Computed values

According to r²SCAN, N on O's site next to Ta on Hf's site in monoclinic HfO2 (P21/c) (on the O site with 3 Hf neighbours at a mean 2.08 Å, net spin 1 μB at charge +3 and 0 μB at charge +2, in a metastable form at charge +2) (remark: one charge is never the lowest (negative U); the pair isn't bound at some charges; such values missed their lab check) has a PL band width W(0 K) for electron capture by the +3 state of 0.53 eV.